{"formula": "Sr2Pd2Ga", "sg": "Fdd2", "xc": "SG4", "remark": "doubtful: it includes the strain energy of another functional's geometry", "ΔHf [eV/atom]": -0.62}
{"formula": "Ge5Se6", "sg": "C2/m", "xc": "PET-OMat-S (machine-learned potential)", "ΔHf [eV/atom]": -0.20}